| crystal | symmetry | system | theory | γ_surf [J m⁻²] |
|---|---|---|---|---|
| monoclinic MgLa6In intermetallic | Cm | (0 1 0) facet, film thickness 3.8 Å | DFT (PBE) | 0.82 |
| rhombohedral Al2CS (11-20) surface | R3m | film thickness 3.5 Å | DFT (r2SCAN) | 0.76 |